DFT results

bare RuAl(110), surface Ru atom (bonded to 6 Al and 4 Ru, and to Si of the adsorbate; 0.1 Å above the adsorbate-free surface's top heavy atom; one of 2 alike) beside intact adsorbed SiCl2, coverage 1.00 per nm² by r2SCAN+rVV10 (remark: at best metastable, as a reacted form is lower) -> shortest Ru-Al bond distance 2.58 Å, maximum bond distance r_max(Ru–Al) 2.65 Å, shortest Ru-Ru bond distance 2.85 Å, largest bonded Ru–Ru distance 3.10 Å, bond length between surface Ru and adsorbate Si 2.35 Å